Si dangling bond (backed by two Si and one Ge) with added O near the interface of SiO2 on Si0.5Ge0.5(001) strained to Si, 0.8 angstroms inside the Si0.5Ge0.5 from interface 2; r2SCAN meta-GGA (remark: one site in one model; shallow levels aren't counted; a lower structure may be missing; the passivant also bonds to other atoms); charge state stable throughout the band gap of Si0.5Ge0.5: -1 e